First-principles data

Formula  System  Theory  Remark  Result
gas-phase reaction Sc(NEtMe)3 → Sc(NHMe)(NEtMe)2 + C2H4  -  CCSD(T)//PBE0-D3(BJ)  not checked against measurements  reaction enthalpy at 298 K 82.8 kJ/mol
amorphous Al2O3 surface with an F coverage of 7.2 nm⁻²  ligand transfer F* + SiCl2(CH3)2 → Cl* + SiFCl(CH3)2, which hands Cl to a top Al atom (originally bonded to 2 O and 2 F), 1.11 nm² cell  RPBE//r2SCAN+rVV10  r2SCAN+rVV10 missed its lab check on barriers; one patch of a glass that a learned potential made; the barrier may be largely the molecule's release from another site; the surface is metastable, as it has a lower form  reaction barrier with respect to the adsorbed reactant 0.93 eV; transition state energy with respect to the separated reactants 0.85 eV; reverse barrier from the adsorbed products 0.84 eV
monoclinic Ga2O3  carbon-nitrogen pair (C_O–N_O), charge -1, at a 3-fold site of O, C1 but nearly Cs symmetry, local vibrational mode: the highest of 2  r2SCAN  its lab check passed, but had no case like this; may lie within the host's longitudinal optical band  isotopic shift in harmonic frequency on replacing the defect's ¹⁴N with ¹⁵N -3.5 1/cm
Si (001) (2×1 phase, H-capped elsewhere)  band of the rock of SiH3 bonded to Ge (2 modes per cell) at the reacting site after the step SiH4(g) → SiH3* + H* (at the two atoms of one dimer (bare Si and bare Ge)), 2.4 nm² cell  PBEsol  not checked against measurements; the product may have lower forms  out-of-plane IR intensity per cell 0.7 km/mol
bare Ru(0001) surface  reaction [C2H3O2]* + Ru(dmbd)(CO)3 → [C2H3O2]Ru(dmbd)(CO)2* + CO (Ru(dmbd)(CO)3 = tricarbonyl(2,3-dimethylbutadiene)ruthenium) at a full inhibitor layer of acetic acid (bound by AcOH → C2H3O2* + ½ H2; 7.6 per nm²), less one molecule per cell,, 1.57 nm² cell  rev-vdW-DF2//r2SCAN+rVV10  not checked against measurements  ΔE_r for non-interacting reactants going to non-interacting products 1.55 eV
an isolated pair of neutral O and W atoms  lowest electronic state found, classical scattering by the repulsive part of the potential, by centre-of-mass energy  scalar-relativistic MP2  not checked against measurements  transport cross section at 100 eV 2.70 Å²; transport cross section at 300 eV 1.72 Å²; transport cross section at 1000 eV 0.912 Å²; transport cross section at 3000 eV 0.445 Å²
interstitial H in a non-crystalline In-Ga-Zn mixed oxide (In:Ga:Zn = 2:1:1 by moles of metal)  mean over sites  HSE06 (relaxed in HSE06)  a learned potential made the glass; not checked against measurements; the RPA puts such levels lower in energy; some of its traps are shallow in r2SCAN, and may ionise in a larger cell  transition level ε(+/−) measured down from the CBM -0.73 eV; energy of the conduction band minimum relative to the (+1/-1) transition level, after any downhill hop at each charge -0.75 eV
non-crystalline In–Ga–Zn oxide with [In]:[Ga]:[Zn] = 1:1:2  O atom (neighbours Zn at 1.92 Å (which has 4 O), In at 2.13 Å (5 O), Ga at 2.16 Å (4 O), In at 2.21 Å (6 O); 2.45 Å from the defect) at an O vacancy (charge 0; the missing O was bonded to 2 Ga and 1 Zn; nearest metals Ga at 1.6 Å, Ga at 1.6 Å, Zn at 2.4 Å, Zn at 3.2 Å and Zn at 3.6 Å)  LAK on r2SCAN geometries  such values missed their lab check; a learned potential made the glass  ¹⁷O quadrupole coupling C_Q (eQV_zz/h) -2.55 MHz; EFG asymmetry parameter η 0.31